Simulation summary

DFT (PBEsol) predicts that a neutral vacancy on the O sublattice (site 2 of 3) in tetragonal Sr3CaFe4O12 [#123] (cell size N_atoms = 40) has a DOS near EF (about ±0.4 eV) of 0.287 states/eV per atom, a spin polarisation near the Fermi level of -40.63 % and a maximum local spin moment of 2.789 μ_B.

WC gives LuNiIn [P-62m] a DOS near EF (about ±0.4 eV) of 0.662 states/eV per atom.

r2SCAN meta-GGA gives a Ru-on-Ir substitution (site 1 of 4) in tetragonal Ti2Ir9Co [#123] (1 of 36 replaced) (remark: not the ground state) a DOS near EF (about ±0.4 eV) of 0.746 states/eV per atom, a spin polarisation near the Fermi level of 3.28 %, a total spin magnetic moment of the cell of 11.75 μ_B and a maximum local spin moment of 2.007 μ_B.

mTASK predicts that a neutral vacancy on the Zn sublattice (site 4 of 6) in monoclinic Mg3Zn8Ga [#8] (cell size N_atoms = 36) has a DOS near EF (about ±0.4 eV) of 0.247 states/eV per atom.

r2SCAN meta-GGA predicts that a Ge-on-Si substitution (next to 2 Pd, 4 Pt and 2 Si) in orthorhombic PtPdSi2 [#26] (6.25% Ge-doped) has a DOS near EF (about ±0.4 eV) of 0.249 states/eV per atom.

DFT (PBEsol) gives Se substituting for Sb (site 3 of 3) in Ga4AlSb5 [F222] (1 in 15) a DOS near EF (about ±0.4 eV) of 0.385 states/eV per atom.

TASK gives Ca2Pd3Sb [P63/mmc] a DOS near EF (about ±0.4 eV) of 0.463 states/eV per atom.

DFT-LDA predicts that 2Ha-tantalum diselenide has a DOS near EF (about ±0.4 eV) of 0.666 states/eV per atom.